Simulation summary

r2SCAN+rVV10 gives a surface Al atom (bonded to 3 O, and to Cl of the adsorbate; 0.7 Å above the adsorbate-free surface's top heavy atom) beside intact adsorbed WOCl4 on bare α-Al2O3(0001) (coverage 0.73 per nm²) (remark: partly dissociated, with a bond stretched by over 18%; at best metastable, as a reacted form is lower; a bond of the surface opens) a length of the shortest aluminum–oxygen bond of 1.70 Å, a max. Al-O bond distance of 1.88 Å and an Al–Cl bond length to the adsorbate of 2.21 Å.